First-principles data

| Crystal | Space group | System | Theory | Remark | Result |
|---|---|---|---|---|---|
| monoclinic Ba3Mg3CdAu4 intermetallic | Cm, no. 8 | - | SevenNet-0 (machine-learned potential) | - | atomic volume 28 Å³ per atom |
| tetragonal ZrIr2Pd intermetallic | P4/mmm, no. 123 | neutral Pd vacancy (V_Pd), supercell size: 32 atoms | DFT (r2SCAN) | - | mean outward displacement of first-shell atoms from the defect site -0.036 Å; max. displacement of host atoms 0.100 Å |
| hexagonal barium nickel oxide (BaNiO3) | P63mc, no. 186 | Nb at the Ni position (Nb_Ni), site fraction 1/6 | BEEF-vdW | - | total spin moment ms of the cell 0.999 μB; largest local spin magnetic moment μ_spin 0.639 μB |
| tetragonal HfZrBi intermetallic | I4mm, no. 107 | (110) face, slab thickness = 5.3 Å | DFT (r2SCAN) | - | E_vac − EF 3.9 eV |
| tetragonal La2Ag3GaAl4 intermetallic | P-4m2, no. 115 | neutral La vacancy (V_La), supercell size: 30 atoms | DFT (PBEsol) | - | electronic density of states near the Fermi level (within about 0.4 eV) 0.494 states/eV per atom |
| cubic ruthenium rhodium aluminum silicide (RuRhAlSi) | F-43m, no. 216 | (110) face, slab thickness = 4.2 Å | r²SCAN+D3(BJ) | doubtful | electronic density of states near the Fermi level (within about 0.2 eV) 0.627 states/eV per atom |
| trigonal strontium lanthanum platinum arsenide (SrLaPt2As2) | P-3m1, no. 164 | - | hybrid DFT (HSE06) | - | electronic density of states near the Fermi level (within about 0.2 eV) 0.176 states/eV per atom |
| monoclinic Cu2HfSe2Te | C2/m, no. 12 | - | PET-OMat-S (machine-learned potential) | - | bulk modulus B0 40 GPa |
| monoclinic Hf8C3N4 | C2/m, no. 12 | - | rev-vdW-DF2 | - | electronic density of states near the Fermi level (within about 0.4 eV) 0.242 states/eV per atom |
| CaAg2S2 | P-3m1 | Zn substituting for Ag, 1 in 18 | hybrid DFT (HSE06) | - | theoretical max. energy gap near EF 1.761 eV; theoretical energy separation between the highest filled and lowest empty states 0.000 eV |
| rhombohedral Sr3Pd7Al2 intermetallic | R-3m, no. 166 | - | r²SCAN+SOC | - | E_f -0.8 eV/atom |
| trigonal Mg2Pd3Sn intermetallic | P-3m1, no. 164 | (10-10) face, slab thickness = 7.8 Å | hybrid DFT (HSE06) | - | E_vac − EF 3.8 eV |